DFT results

Crystal & Space group & Theory & Result \\
\hline
rubidium copper selenide (Rb$_3$Cu$_4$Se$_8$) & #83 & DFT (r2SCAN) & density 4.24 g/cm³; energy above competing phases 104 meV/atom; states at Fermi level 0.52 per eV per atom \\
Gd-Re-Ru compound Gd$_2$ReRu$_3$ & #194 & DFT (r2SCAN) & largest atomic moment 7.12 μB; magnetisation 1.49 T; size of the spin polarisation at Fermi level 3 %; lead of parallel spins over the best other order 17 meV per magnetic atom \\